DFT results

| formula | space group | system | theory | remark | result |
|---|---|---|---|---|---|
| zircon-type HfSiO4 | - | boron substitutional on silicon paired with an oxygen-site vacancy (BSi–VO), charge +1, Cs symmetry, local vibrational mode: the highest of 3 | HSE06 at r²SCAN's lattice | its lab check passed, but had no case like this | harmonic vibrational wavenumber 1262 1/cm |
| dissociation of adsorbed SiHI3 into adsorbed SiHI2 and I on the Co/Si-terminated CoSi2(110) surface | - | - | rev-vdW-DF2 | this method missed its lab check; an earlier saddle may be higher; it probably has a faster way to split; no saddle, and the path may rise further | activation energy along the proposed path, from the adsorbed reactant 0.17 eV; top of the proposed energy profile, with the gas-phase reactant as the zero of energy -0.93 eV |
| single In adatom on uncoated TiC(100) | - | - | transition-state theory on RPBE with r²SCAN+rVV10's prefactor | the same calculation in r2SCAN+rVV10 missed its lab check on barriers; only a scale, as the barrier is under 3 kT | hop frequency per pathway in the easiest direction at 400 °C 4.9e+10 s⁻¹ |
| CoAl | Pm-3m | in biaxial tension in (110), equal strains in the plane, free along its normal | r2SCAN | run without spin, though a magnetic state lies lower at the highest stress | length of the most stretched Co–Co bond at 10% biaxial strain 3.102 Å; length of the most stretched Co–Co bond at 12% biaxial strain 3.158 Å; length of the most stretched Co–Co bond at 13.1% biaxial strain 3.189 Å; length of the most stretched Co–Co bond at 14% biaxial strain 3.215 Å; length of the most stretched Co–Co bond at 15% biaxial strain 3.243 Å; length of the most stretched Co–Co bond at 16% biaxial strain 3.271 Å |
| zinc-blende SiC | - | silver substitutional on silicon (AgSi), 3C polytype, charge -2, spin 1/2, about C3v symmetry, nucleus: Si with 4 C at 1.84 to 1.91 Å, 1.84 Å from the atom with the most spin, mean of 3 alike | r²SCAN on HSE06 geometries | - | Voronoi spin population of the atom 0.006 electrons |
| SnO2 with an amorphous structure | - | reaction Sn-O + CH3OH → Sn-OCH3 + H-O of one molecule with one Sn-O bond, one site chosen for a low-lying TS, d(Sn–O) = 1.92 Å, ∠Sn–O–Sn = 140°, 6 O on the attacked Sn, 2 Sn on the leaving O | transition-state theory on r²SCAN+rVV10 | not checked against measurements; a learned potential made the glass; other bonds change too; the search is unsure in glasses with a metal; includes the molecule's move from another atom, where it may react more easily; rough, as the saddle's unstable mode wasn't resolved; the attacked bond doesn't fully break; no tunnelling or back reaction | log10 of the rate constant in s⁻¹ from the pre-reaction complex at 400 °C 8.0; log10 of the rate constant in s⁻¹ from the pre-reaction complex at 900 °C 10.1 |
| AlRu | Pm-3m, cubic | vacancy-mediated rhenium diffusion, initial Re substitution on the Ru sublattice with an Ru vacancy, most stable pair places Re on an Al site, chemical-potential bounds set by the pure elements or zero vacancy formation energy, no other compounds considered | r2SCAN | this method missed its lab check; an upper bound; diffusion in real samples may be far faster | diffusion activation energy at the equilibrium vacancy concentration under Ru-rich conditions 3.84 eV; diffusion activation energy at the equilibrium vacancy concentration under Al-rich conditions 2.42 eV |
| amorphous In-Ga-Zn oxide (In:Ga:Zn = 3:1:2) | - | O atom (neighbours Ga at 1.88 Å (which has 4 O), In at 2.08 Å (5 O), Zn at 2.16 Å (4 O), In at 2.28 Å (6 O); 2.06 Å from the defect) at an O vacancy (charge +2; the missing O was bonded to 1 In, 1 Ga and 1 Zn; nearest metals Zn at 1.8 Å, Ga at 2.0 Å, In at 2.6 Å, In at 3.3 Å and In at 3.4 Å) | HSE06 ΔSCF on r²SCAN geometries | not checked against measurements; a learned potential made the glass; the structure isn't a minimum in HSE06; without the cell's charged background, about 0.2 eV higher per unit of positive charge | O 1s binding energy relative to the average for oxygen in the defect-free film 0.57 eV |
| La2Si2O7 with an amorphous structure | - | reaction Si-O + HBr → Si-Br + H-O of one molecule with one Si-O bond, one reaction site chosen for a low transition state: 1.68 Å bond, attacked Si 4-fold coordinated by O, leaving O linked to 2 Si and 1 La, making angles of 115° and 122° with the bond | r²SCAN+rVV10 | this method missed its lab check on reaction energies; a learned potential made the glass; other bonds change too; the search is unsure in glasses with a metal; the molecule splits at another bond first | ΔG_rxn (25 °C, each gas at 1 bar) 1.33 eV; ΔG_rxn (400 °C, each gas at 1 bar) 1.95 eV; ΔG_rxn (900 °C, each gas at 1 bar) 2.75 eV |
| uncharged 180° domain wall in an NbOI2-type monolayer of NbOClI (Cl and I on alternate bridges, with the metals paired across Cl) | - | started between two pairs of chains, two walls per 4 cells | r²SCAN+rVV10 | not checked against measurements; the wall may be at a saddle, and functionals differ widely | σDW (negative if stripe domains are more stable) 0.00 meV/Å; wall width from the steepest gradient between rows 4.3 Å; polar displacement ratio u_max/u0 (peak between walls over uniform layer) 1 |
| amorphous HfO2 with 6.7 F atoms/nm² | - | surface F atom (bonded to Si of the adsorbate; 1.9 Å below the adsorbate-free surface's top heavy atom) beside reacted Si2Cl6 (split into Cl5FSi2 (with F from the slab, on Hf) and Cl (on Hf)), coverage = 0.84/nm2 | PBEsol ΔSCF on r²SCAN+rVV10 geometries | its lab check passed, but had no case like this; one small patch, and a learned potential made the glass; the surface is metastable, as it has a lower form; other products may be lower | F 1s core-level binding energy (CLBE, from the surface's pre-adsorption vacuum level, aligned to one measured peak) 692.80 eV |
| reaction Ti(cyclo[CCHCHCHCHCH])* → Ti* + cyclo[CCHCHCHCHCH]* on Si/Ti-terminated C54-TiSi2(131) (axes a < b < c) | - | - | optB88-vdW//rev-vdW-DF2 | this method puts whole depositions too far uphill | reaction energy at infinite separation of the adsorbed species 0.66 eV |
| amorphous oxide with a metal composition of In:Ga:Zn = 1:4:1 | - | O atom (neighbours Zn at 1.93 Å (which has 5 O), Zn at 1.95 Å (4 O), Ga at 2.05 Å (5 O), In at 2.47 Å (4 O); 3.47 Å from the defect) at an O vacancy (charge 0; the missing O was bonded to 1 In, 1 Ga and 1 Zn; nearest metals Ga at 1.5 Å, In at 1.8 Å, Zn at 2.5 Å, Ga at 3.3 Å and Ga at 3.5 Å) | r2SCAN | not checked against measurements; a learned potential made the glass; with the core hole its sign may differ | initial-state O 1s binding energy relative to the average for oxygen in the defect-free film -0.33 eV; initial-state O 1s core-level shift (CLS) from the same atom's binding energy in the pristine structure -0.41 eV |
| amorphous In-Ga oxide (In:Ga = 2:1) | - | O atom (bonded to 3 In; 2.44 Å from the defect) at interstitial H (charge -1; as a hydroxyl; nearest metals In at 2.6 Å, In at 2.6 Å, In at 2.8 Å, In at 2.9 Å and In at 3.3 Å) | r2SCAN | not checked against measurements; a learned potential made the glass; metals trap two of the electrons, and in HSE06 such forms are almost never as stable as charge +1; without the cell's charged background, about 0.2 eV higher per unit of positive charge; with the core hole its sign may differ | initial-state O 1s binding energy relative to the average for oxygen in the defect-free film -0.26 eV; initial-state O 1s core-level shift (CLS) from the same atom's binding energy in the pristine structure -0.04 eV |
| monolayer MoS2 with an areal density of 1.4 nm⁻² of F substituted on the S sublattice | - | recoil ejection of Mo from the surface, outward normal kick of 17.59 eV, Mo site with 5 Mo-S and 1 Mo-F bonds to the surface, 1.58 Å down from the uppermost atom, 1.40 nm² surface cell at 0 K, one trajectory | r²SCAN molecular dynamics | - | local moment μ_Mo (within atomic spheres, t = 9.12 fs) 0.00 μ_B; local moment μ_Mo (within atomic spheres, t = 20.53 fs) 1.62 μ_B; local moment μ_Mo (within atomic spheres, t = 34.86 fs) 2.78 μ_B; local moment μ_Mo (within atomic spheres, t = 47.66 fs) 3.34 μ_B; local moment μ_Mo (within atomic spheres, t = 63.47 fs) 3.57 μ_B; local moment μ_Mo (within atomic spheres, t = 77.3 fs) 3.55 μ_B |
| bare Ta(110) | - | Mo atom (in F4Mo; bonded to 4 F, and to 2 Ta of the surface) of reacted MoF6 (split into F4Mo (on Ta) and 2 × F (on Ta)), coverage 0.81 per nm² | RPBE ΔSCF on r²SCAN+rVV10 geometries | not checked against measurements; other products may be lower; less sure for a transition metal in a compound | XPS chemical shift of Mo 3d5/2 vs. Mo bonded to 6 F in MoF6(g) (adsorbate-free surface work function added) -10.06 eV |
| aqueous cleavage of the Si-O bond of Si(OH)3-OB(OH)3⁻ (a cluster model of borosilicate glass) by H3PO4 with H3O⁺ | - | 3 explicit H2O added, c(etchant) = 1 mol/L, etchant parts already associated, a second alternative to the lowest path, associative | ωB97M-V/SMD//B3LYP-D4 | this method missed its lab check | ΔG‡ at 25 °C (maximum rise in G from the reactants or any prior minimum) 57.4 kJ/mol |
| amorphous ternary oxide containing indium and zinc in a mole ratio of 5 to 1 | - | Zn atom (bonded to 4 O; 2.36 Å from the defect) (the lower in coupling of 2 such) at an O vacancy holding two H (charge +2; as one H on metal and a hydroxyl; the missing O was bonded to 3 In; nearest metals In at 2.0 Å, In at 2.1 Å, In at 2.3 Å, Zn at 3.4 Å and In at 3.6 Å) | r2SCAN | such values missed their lab check; a learned potential made the glass | ⁶⁷Zn quadrupole coupling C_Q (eQV_zz/h) -15.8 MHz; quadrupolar asymmetry parameter ηQ 0.56 |
| amorphous oxide with a metal composition of In:Ga:Zn = 5:1:6 | - | O atom (bonded to 3 In and 1 Zn; 3.48 Å from the defect) at interstitial H (charge -1; as a hydroxyl; nearest metals Zn at 2.6 Å, In at 2.7 Å, Ga at 2.8 Å, In at 2.9 Å and In at 2.9 Å) | r2SCAN | such values missed their lab check; a learned potential made the glass; it may ionize in a larger cell; metals trap two of the electrons, and in HSE06 such forms are almost never as stable as charge +1; the sign means little, as η is near 1 | ¹⁷O NMR quadrupolar coupling parameter C_Q -1.98 MHz; quadrupolar asymmetry parameter ηQ 0.98 |
| zinc-blende GaP | - | interstitial indium (In_{i}) diffusion, path: the lowest for long-range travel, charge +1 | PBEsol | not checked against measurements | activation energy for migration 1.12 eV |
| A-type La2O3 | - | nitrogen substitutional on oxygen paired with a zirconium substitutional on lanthanum (NO–ZrLa), net charge +3, oxygen site of coordination number 4, defect symmetry C1 | r2SCAN | - | nitrogen–oxygen bond distance in the defect center 1.366 Å; net μ_spin 1 μ_B |
| adsorbate-free W (110) facet | - | C atom (bonded to H, 2 C and Zr, and to W of the surface; one of 2 alike) of intact adsorbed ZrCp(NMe2)3, coverage = 0.88/nm2 | PBEsol ΔSCF on r²SCAN+rVV10 geometries | not checked against measurements; partly dissociated, with a bond stretched by over 18% | core-level C 1s binding-energy shift (relative to C bonded to H, 2 C and Zr in gaseous ZrCp(NMe2)3, after adding the adsorbate-free surface's work function) -0.62 eV |
| reaction NiCp(NO)* → Ni(cyclo[CCHCHCHCH])(NO)* + H* on Ni-terminated δ-Ni2Si(100) (axes b < a < c) | - | - | rev-vdW-DF2 | this method missed its lab check; an adsorbate's ring lies on the surface, and has nearly left its metal | activation energy (Ea) relative to the adsorbed reactant state 1.07 eV |
| polar orthorhombic (Pca21) HfO2 with La on 12.5% of the cation sites and compensating vacancies on 3.12% of the O sites, with the dopants filling adjacent cation planes in turn, normal to the polar phase's a axis | - | stress-free, Hf28La4O62 cell | r²SCAN+rVV10 | - | volume per cation site 34.51 Å^3; average anion off-centring along the polar direction, relative to the fluorite sites 0.236 Å |